DFT results

compound  space group  case  theory  result
trigonal HfZrTiSe6 (hafnium zirconium titanium selenide)  P312  at 1.5 GPa  vdW-DF-cx  density of electronic states g(E) within roughly 0.2 eV on either side of the Fermi level 0.211 states/eV per atom
cubic Zr3Te (zirconium telluride)  Pm-3n  on the lattice of Ti3Te  SCAN+rVV10  density of electronic states g(E) within roughly 0.2 eV on either side of the Fermi level 1.091 states/eV per atom
tetragonal Ba-Na-Y compound BaNa2Y  P4/mmm  on the lattice of BaCa2Y  GGA-PBEsol  density of electronic states g(E) within roughly 0.2 eV on either side of the Fermi level 1.698 states/eV per atom; avg. Fermi velocity vF 2.329 10⁵ m/s; intraband plasma frequency ωp (isotropic average) 3.013 eV; ħω_p,ab 3.133 eV; c-axis Drude plasma frequency 2.756 eV; bulk resistivity × MFP, directional mean 16.10 10⁻¹⁶ Ω m²
orthorhombic Y-Ti-Ag compound YTiAg4  Cmmm  on the lattice of YScAg4  GGA-PBEsol  density of electronic states g(E) within roughly 0.2 eV on either side of the Fermi level 0.648 states/eV per atom; spin polarization near the Fermi level 33.21 %; largest local magnetic moment (spin contribution) 0.627 μ_B; intraband plasma frequency ωp (isotropic average) 2.877 eV; bulk resistivity × MFP, directional mean 24.52 10⁻¹⁶ Ω m²
C15 Laves phase TaV2  -  -0.8% biaxial strain in the (111) plane  SCAN+rVV10  density of electronic states g(E) within roughly 0.2 eV on either side of the Fermi level 1.421 states/eV per atom; strain energy 0.393 meV atom⁻¹; avg. in-plane stress (+ = tension) -1.028 GPa
LiPd2Sn  Fm-3m  -  GGA-PBEsol  density of electronic states g(E) within roughly 0.2 eV on either side of the Fermi level 0.398 states/eV per atom; avg. Fermi velocity vF 8.644 10⁵ m/s
tetragonal Zn4CuSi (zinc copper silicide)  P4/mmm  -  GGA-PBEsol  density of electronic states g(E) within roughly 0.2 eV on either side of the Fermi level 0.264 states/eV per atom; intraband plasma frequency ωp (isotropic average) 7.459 eV; ħω_p,ab 7.569 eV; c-axis Drude plasma frequency 7.234 eV; bulk resistivity × MFP, directional mean 10.06 10⁻¹⁶ Ω m²; resistivity–mean free path product in the basal plane 9.721 10⁻¹⁶ Ω m²
hexagonal Sc2Si (scandium silicide)  P-62m  on the lattice of Ti2Si  GGA-PBEsol  density of electronic states g(E) within roughly 0.2 eV on either side of the Fermi level 1.109 states/eV per atom